DFT results

DFT-PBEsol gives Ca2Fe2N3 (C2/m) a density of states within about 0.2 eV of the Fermi energy of 0.608 states/eV per atom.

MS2 gives Ta2GaC (R-3m) a theoretical band gap of 0.0 eV.

DFT-r2SCAN gives Mn3NbHg8 (P3m1) (at 10 GPa) a magnetization M of 0.9 μB per atom.

SevenNet-0 (machine-learned potential) predicts that CrFe2Ni5 (I4/mmm) has a stiffness matrix element C44 of 88.86 GPa, a Poisson's ratio (Voigt–Reuss–Hill average) of 0.334, a longitudinal wave velocity of the polycrystalline aggregate of 5.241 km s⁻¹, a polycrystalline transverse sound velocity of 2.615 km s⁻¹ and a Debye temperature from elastic constants of 391.4 K.

DFT (LDA) predicts that NpNi2Ge2 (I4/mmm) has a magnetization M of 0.0 μB per atom.

DFT-HSE06 gives CoPd4Ni2Cu (P4mm) (+1% biaxial strain in the (001) plane) (remark: doubtful: it relaxed to a cell whose proportions differ from the given one's by over 8%) a volume of 14 Å3/atom.

MS0 predicts that Fe2P2N3Br3 (P1) has a magnetization M of 0.0 μB per atom.

r2SCAN+SOC gives Ti2V2C3N (R-3m) a density of states within about 0.2 eV of the Fermi energy of 0.443 states/eV per atom.

DFT-r2SCAN predicts that Cd4Te3Se (P-43m) (+0.8% biaxial strain in the (001) plane) has a ρ of 5.605 g/cm³, a mean nearest-neighbour distance of 2.750 angstrom, a shortest Se–neighbor distance in the first coordination shell of 2.700 angstrom, a maximum first-shell Se–neighbour separation r_max of 2.700 angstrom and a strain along the (001) plane normal of -1.111 %.

DFT-PBEsol gives Pd3Fe7 (C2/m) (spins ferromagnetic) a formation energy per atom of 0.1 eV per atom.

PET-OMat-S (machine-learned potential) gives TiFeSi2 (Fm-3m) a formation energy per atom of -0.2 eV per atom.

DFT-r2SCAN gives CsKGe2As2 (P3m1) a theoretical band gap of 0.4 eV.